Simulation summary

With PBEsol, we obtain for Ru2RhNi in #10 (at a pressure of 5 GPa) a volume of 13 Å³/atom.
With PET-OMAD-S (machine-learned potential), we obtain for ZrSiC2 in P63mc a volume of 13 Å³/atom.